First-principles data

r²SCAN+rVV10 run on RbGdAgTe3 in Cmcm finished: nearest neighbours (Ag–Te) = 2.76 Å, nearest neighbours (Gd–Te) = 3.10 Å, nearest neighbours (Rb–Te) = 3.65 Å
DFT (r2SCAN) run on Sr2Au4Sn3Ge in P-4m2, tetragonal finished: nearest neighbours (Au–Sn) = 2.68 Å, nearest neighbours (Au–Ge) = 2.73 Å, nearest neighbours (Sr–Sn) = 3.56 Å
DFT (r2SCAN) run on Y4IrSe2S in Imma, orthorhombic finished: nearest neighbours (Y–Ir) = 2.73 Å, nearest neighbours (Y–S) = 2.82 Å, nearest neighbours (Y–Se) = 2.91 Å
r²SCAN+rVV10 run on Rb2BeVS4 in Fddd, orthorhombic finished: nearest neighbours (Be–S) = 2.13 Å, nearest neighbours (V–S) = 2.20 Å, nearest neighbours (Rb–S) = 3.40 Å
DFT (r2SCAN) run on MnAl2 in P4/mmm finished: nearest neighbours (Mn–Al) = 2.53 Å
r²SCAN+U+rVV10 run on Rb3LiMn2Cl9 in P-3m1, trigonal finished: nearest neighbours (Mn–Cl) = 2.40 Å, nearest neighbours (Li–Cl) = 2.52 Å, nearest neighbours (Rb–Cl) = 3.47 Å
r²SCAN+rVV10 run on Fr2NaScAt6 in Fm-3m, cubic finished: nearest neighbours (Sc–At) = 2.97 Å, nearest neighbours (Na–At) = 3.16 Å, nearest neighbours (Fr–At) = 4.33 Å
DFT (r2SCAN) run on La2Mg3Ag2 in C2/m, monoclinic finished: nearest neighbours (Ag–Ag) = 2.87 Å, nearest neighbours (Mg–Ag) = 2.88 Å, nearest neighbours (La–Ag) = 3.10 Å
DFT (r2SCAN) run on La2Y5 in C2/c, monoclinic finished: nearest neighbours (Y–Y) = 3.52 Å, nearest neighbours (La–Y) = 3.59 Å
r²SCAN+U run on RaMnP2O7 in P-1 finished: nearest neighbours (P–O) = 1.49 Å, nearest neighbours (Mn–O) = 2.08 Å, nearest neighbours (Ra–O) = 2.80 Å
DFT (r2SCAN) run on Ru4Ga3Ge in Pmmm, orthorhombic finished: nearest neighbours (Ru–Ge) = 2.54 Å, nearest neighbours (Ru–Ga) = 2.57 Å
DFT (r2SCAN) run on CrAu14Sb in Amm2, orthorhombic finished: nearest neighbours (Au–Au) = 2.86 Å, nearest neighbours (Cr–Sb) = 2.90 Å
DFT (r2SCAN) run on Fe5Al2 in R-3m finished: nearest neighbours (Fe–Fe) = 2.42 Å, nearest neighbours (Fe–Al) = 2.46 Å
r²SCAN+U run on Ag7CuF12 in P-1 finished: nearest neighbours (Cu–F) = 1.88 Å, nearest neighbours (Ag–F) = 2.08 Å
DFT (r2SCAN) run on Hf2CoIr in P4/mmm finished: nearest neighbours (Hf–Co) = 2.80 Å, nearest neighbours (Hf–Ir) = 2.80 Å
DFT (r2SCAN) run on La4FeZn3 in P4/mmm, tetragonal finished: nearest neighbours (La–Fe) = 3.18 Å, nearest neighbours (La–Zn) = 3.24 Å
DFT (r2SCAN) run on K2CdP2O7 in C2/c, monoclinic finished: nearest neighbours (P–O) = 1.51 Å, nearest neighbours (Cd–O) = 2.28 Å, nearest neighbours (K–O) = 2.68 Å
r²SCAN+rVV10 run on C8H18N4O6 in P21/c, monoclinic finished: nearest neighbours (H–N) = 1.01 Å, nearest neighbours (C–H) = 1.09 Å, nearest neighbours (H–O) = 1.14 Å, nearest neighbours (C–O) = 1.23 Å
DFT (r2SCAN) run on YSc4 in I4/mmm finished: nearest neighbours (Sc–Sc) = 3.23 Å, nearest neighbours (Y–Y) = 3.44 Å
r²SCAN+U run on Ra2La4CuPtO10 in Cmmm, orthorhombic finished: nearest neighbours (Cu–O) = 1.96 Å, nearest neighbours (Pt–O) = 2.01 Å, nearest neighbours (La–O) = 2.35 Å, nearest neighbours (Ra–O) = 2.97 Å
r²SCAN+rVV10 run on Cs2Sc2HfTe6 in C2/m finished: nearest neighbours (Hf–Te) = 2.89 Å, nearest neighbours (Sc–Te) = 2.93 Å, nearest neighbours (Cs–Te) = 3.75 Å
r²SCAN+rVV10 run on AcSb in Fm-3m, cubic finished: nearest neighbours (Ac–Sb) = 3.39 Å
DFT (r2SCAN) run on Mg3PdPt2 in Cmmm, orthorhombic finished: nearest neighbours (Mg–Pt) = 2.73 Å, nearest neighbours (Mg–Pd) = 2.74 Å
DFT (r2SCAN) run on Nb3VMo4 in Pmmm, orthorhombic finished: nearest neighbours (V–Mo) = 2.69 Å, nearest neighbours (Nb–Mo) = 2.71 Å